First-principles data

Formula & Space group & System & Theory & Remark & Result \\
\hline
MoHfSe4 & P-4m2, tetragonal & - & PW91 & doubtful: it includes the strain energy of another functional's geometry & heat of formation -0.51 eV per atom \\
cubic PbZrO3 & Pm-3m & - & DFT-HSE06 & - & calculated lowest direct bandgap 3.503 eV \\
Al2B2N3As & P-6m2, hexagonal & - & DFT (LDA) & - & effective mass of electrons 0.14 mₑ \\
Hg2Pb3Te5 & C2/m, monoclinic & +1.2% equibiaxial strain in (100) & DFT-r2SCAN & - & average DOS within approximately ±0.2 eV of the Fermi level 0.236 states/eV per atom \\
Nb2TiHf3N6 & P-3m1, trigonal & +0.75% equibiaxial strain in (0001) & DFT-r2SCAN & - & average DOS within approximately ±0.4 eV of the Fermi level 0.354 states/eV per atom; energy relative to the unstrained structure 1.812 meV/atom; average of the two in-plane principal stresses (tension taken as positive) 3.659 GPa \\
ordered W0.5Mo0.5N & P6_3/mmc, hexagonal & - & SCAN & - & average DOS within approximately ±0.4 eV of the Fermi level 0.325 states/eV per atom \\
Hf2CSi & Pmmn, orthorhombic & at 3 GPa & DFT-r2SCAN & - & calculated band gap 0.00 eV \\
Ga2InLuO6 & P-3m1, trigonal & - & DFT-HSE06 & - & calculated band gap 3.60 eV \\